## Si–N bond-breaking reaction between HF2⁻ and a cluster mimicking silicon nitride (Si(NH2)F2-N(SiH3)2) under aqueous conditions, associative attack at 1 molar etchant, with 3 more water molecules included explicitly
ωB97M-V/C-PCM//B3LYP-D4 results
remark: this method missed its lab check; probably overstates the barrier, as another protonated group would leave first; ωB97M-V's Si-N barriers are far below those from measured etch rates
largest free energy barrier at 25 °C measured from the reactants or any preceding on- or off-pathway minimum: 67.7 kJ/mol
common logarithm of the transition-state theory (TST) rate per bond per second in 1 molar etchant at 25 °C: 0.9

## gaseous Zr(OMe)3⁻, anion of: trimethoxozirconium
ωB97M-V//ωB97X-D3(BJ) results
multiplicity of the electronic ground state: 1

## gaseous RuFCl2, name: dichlorofluororuthenium
binary-encounter-Bethe (BEB) theory on Hartree-Fock orbitals with an ωB97M-V threshold results
remark: not checked against measurements; Hartree-Fock's electronic state may differ from DFT's
Maxwellian EII rate coefficient at kT_e = 2 eV: 1.3e-16 m³/s
Maxwellian EII rate coefficient at kT_e = 3 eV: 1.4e-15 m³/s
Maxwellian EII rate coefficient at kT_e = 5 eV: 1.1e-14 m³/s
Maxwellian EII rate coefficient at kT_e = 10 eV: 6.5e-14 m³/s

## vacancy–substitutional complex V_S–Co_W in a freestanding 2H-WS2 sheet
rev-vdW-DF2 results
remark: not checked against measurements
binding energy of the complex (neutral defects, positive means attraction): 1.86 eV

## otherwise hydrogen-terminated Si(001) 2x1 surface with rebonded SB-type steps, reaction SiCl4(g) → SiCl3* + Cl* (dissociative adsorption) at the two atoms of the upper terrace's last dimer (bare Si and bare Si), 4.73 nm² slab cell
HSE06-D3(BJ)//r2SCAN+rVV10 results
remark: not checked against measurements
adsorption energy of the reactant before it reacts (negative values mean binding): -0.55 eV
reaction energy from separated reactants to product: -2.67 eV

## Sn(NMe2)4 adsorbed on bare Co(0001), undissociated, 0.68 molecules/nm²
rev-vdW-DF2 results
remark: the same calculation in r2SCAN+rVV10 missed its lab check; at best metastable, as a reacted form is lower in r2SCAN+rVV10
binding energy to the surface (negative if bound): -2.05 eV

## In-Ga-Zn oxide (amorphous, 1:3:6 metal atomic ratio), Zn atom (bonded to 4 O; 3.11 Å from the defect) at interstitial H (charge +1; as a hydroxyl; nearest metals Zn at 2.5 Å, Zn at 2.5 Å, Zn at 2.5 Å, In at 2.6 Å and Zn at 3.1 Å)
HSE06 on r2SCAN geometries results
remark: such values missed their lab check; a learned potential made the glass
⁶⁷Zn quadrupole coupling constant (C_Q): 23.1 MHz

## bare GaAs(110), surface As atom (bonded to Ga, and to 2 O of the adsorbate; 1.4 Å above the adsorbate-free surface's top heavy atom) beside reacted O3 (split into O2 (on As and Ga) and O (on Ga)), coverage 0.74 per nm²
r2SCAN on r2SCAN+rVV10 geometries results
remark: other products may be lower
ground-state QTAIM charge of As: 0.77 e

## a-InGaZnO4 (low density, 5.24 g/cc), In atom (neighbours O at 2.07, 2.08, 2.16 and 2.18 Å; nearest metal In at 3.15 Å; 1.9 Å from the defect) at an O vacancy (charge +1; the missing O was bonded to 2 In and 1 Ga; nearest metals In at 1.9 Å, In at 2.0 Å, Ga at 2.1 Å, Ga at 2.9 Å and In at 3.5 Å)
HSE06 on r2SCAN geometries results
remark: a learned potential made the glass; this form is never the stable one in HSE06
s-projected atomic spin population (PAW sphere): 0.041 electrons
p component of the local spin magnetization in the PAW sphere: 0.047 electrons
l = 2 spin population in the atom's PAW augmentation sphere: 0.016 electrons

## interstitial hydrogen in amorphous indium zinc oxide (In:Zn = 1:3)
HISS results
remark: a learned potential made the glass; not checked against measurements; some of its traps are shallow in r2SCAN, and may ionise in a larger cell
SD over samples of the (+1/-1) charge-transition level between the most stable sites of each charge: 0.22 eV

## bond scission of adsorbed CHC(O)CHCC(C)CC that gives CCC(C)CCHC(C)O* and H* on ruthenium (10-11)
rev-vdW-DF2 results
remark: not checked against measurements
ΔE of reaction with adsorbates at infinite separation: -0.19 eV

## Al2O3(0001) (α phase, clean surface), surface Al atom (bonded to 3 O, and to O of the adsorbate; 0.4 Å above the adsorbate-free surface's top heavy atom) beside reacted CF3COOH (split into C2F3O2 (on Al) and H (on O)), surface coverage 0.73 nm⁻²
r2SCAN on r2SCAN+rVV10 geometries results
remark: other products may be lower
ground-state QTAIM charge of Al: 2.49 e
atoms-in-molecules (AIM) charge on Al with the core vacancy present and its charge counted: 2.98 e

## B-substituted wurtzite AlN (8.33% cation-site substitution), no applied stress, one quasirandom Al44B4N48 supercell, single-domain homogeneous reversal by way of the h-BN-type structure
DFT-LDA results
remark: not checked against measurements
ferroelectric switching energy barrier: 245.9 meV per formula unit
total energy change on polarization reversal with the dopant configuration frozen: 0.0 meV per formula unit

## In-Ga-Zn oxide (amorphous, 2:1:3 metal atomic ratio), O atom (bonded to 2 In and 2 Zn; 3.01 Å from the defect) at an O vacancy holding one H (charge -1; as H on metal; the missing O was bonded to 2 In and 2 Zn; nearest metals Zn at 1.9 Å, In at 1.9 Å, Zn at 2.3 Å, In at 2.6 Å and Zn at 3.7 Å)
LAK on r2SCAN geometries results
remark: such values missed their lab check; a learned potential made the glass; it may ionize in a larger cell; metals trap two of the electrons, and in HSE06 such forms are almost never as stable as charge +1; the sign means little, as η is near 1
¹⁷O C_Q: -2.02 MHz

## bare (111) face of copper, bis(ethylcyclopentadienyl)ruthenium adsorbed on a full inhibitor layer of 3-hexyne (bound by hexyne → C6H9* + ½ H2; 2.7 per nm²), less one molecule per cell,, lateral cell area: 1.48 nm²
r2SCAN+rVV10 results
d(H_ads–Cu_surf), shortest: 2.77 Å
Δz of the precursor's Ru from the undisturbed layer's top heavy atom, positive above it: 1.5 Å
Bader charge of the adsorbate: -0.02 e

## Ag single atom on defective free-standing 1H-WS2 monolayer with a four-atom vacancy (1 W + 3 neighbouring S) cut from the upper side
rev-vdW-DF2 on r2SCAN+rVV10 geometries results
remark: the same calculation in r2SCAN+rVV10 missed its lab check
binding energy at the global-minimum site with respect to the free atom, positive if bound: 2.26 eV
transition-state energy relative to the isolated atom, for passage through the sheet: -1.82 eV
energy at the most stable site relative to an adatom on the pristine sheet: -1.69 eV
energy at the through-sheet saddle point with respect to an adatom on the defect-free sheet: -1.25 eV